{"compound": "GeSi2N4", "space_group": "P21/m", "system": "+2% biaxial strain in the (001) plane, other dimensions held", "method": "GFN1-xTB (tight binding)", "electron effective mass m* [m_e]": 1.00}
{"compound": "Ta2NbVO10", "space_group": "Pm", "system": "-1% biaxial strain in the (100) plane", "method": "r2SCAN", "electron effective mass m* [m_e]": 2.06}
{"compound": "anti-Ruddlesden-Popper Sr4P2O", "system": "+4.5% biaxial strain in the (001) plane", "method": "revPBE+D3(BJ)", "electron effective mass m* [m_e]": 0.33}
{"compound": "2H-SiC", "system": "+2.25% shear strain between [1-100] and [0001]", "measured": "unstrained SiC (phase not stated): electron mass 0.6 m_e (mean value)", "method": "SCAN", "electron effective mass m* [m_e]": 0.35}
{"compound": "Mo3 S8 W1", "space_group": "#187", "method": "LDA", "electron effective mass m* [m_e]": 0.60}
{"compound": "In4 N5 Y1", "space_group": "#166", "method": "LDA", "electron effective mass m* [m_e]": 0.11}
{"compound": "wurtzite MgTe", "space_group": "P63mc", "system": "-0.75% biaxial strain in the (0001) plane", "method": "PBE", "electron effective mass m* [m_e]": 0.17}
{"compound": "α-BeCl2", "system": "+1% biaxial strain in the (100) plane", "method": "rVV10", "electron effective mass m* [m_e]": 0.42}
{"compound": "Ga3 In1 Se4", "space_group": "#156", "system": "-1.5% biaxial strain in the (0001) plane, other dimensions held", "method": "PBEsol+D3", "remark": "doubtful", "electron effective mass m* [m_e]": 0.10}
{"compound": "Se2 Zr1", "space_group": "#29", "method": "PBEsol", "electron effective mass m* [m_e]": 1.22}
{"compound": "Ga1 In1 O6 Y2", "space_group": "#146", "system": "at 4 GPa", "method": "PBEsol", "electron effective mass m* [m_e]": 0.35}
{"compound": "Ga1 N2 Sc1", "space_group": "#166", "system": "on the lattice of ScInN2", "method": "PBE", "remark": "doubtful", "electron effective mass m* [m_e]": 0.56}
{"compound": "NaHSeO4", "space_group": "P21/c", "system": "on the lattice of NaHSO4", "method": "PBE", "electron effective mass m* [m_e]": 0.65}
{"compound": "As1 Au3 S3", "space_group": "#160", "method": "PBE", "electron effective mass m* [m_e]": 0.24}
{"compound": "Ba2 Hf1 O6 Zr1", "space_group": "#123", "method": "PBEsol", "electron effective mass m* [m_e]": 0.48}
{"compound": "perovskite KZnF3", "space_group": "#221", "method": "rSCAN", "electron effective mass m* [m_e]": 0.46}